* Ga15RuSi16O48 (Cm), (111) surface: DFT-r2SCAN surface energy 1.2 J/m²
* (102)-oriented Cu2ZnGeTe4 surface (I-42m): DFT-r2SCAN surface energy 0.4 J/m²
* ZnInAsS (R3m), (01-18) surface: r²SCAN+rVV10 surface energy 0.6 J/m²
* (001)-oriented Cu2CdSiTe2S2 surface (Fmm2): DFT-r2SCAN surface energy 0.3 J/m²
* (211)-oriented ScNiB4 surface (Pbam), no spin: DFT-r2SCAN surface energy 2.0 J/m²
* AgZn2O(BO3) (P2_1/c), (100) facet: DFT-r2SCAN (remark: perhaps lowered by a distortion) surface energy 0.8 J/m²
* (041)-oriented In15BSb16 surface (Cm): r²SCAN+rVV10 surface energy 0.5 J/m²
* Ru3Os (P63/mmc), (20-21) surface: DFT-r2SCAN surface energy 3.3 J/m²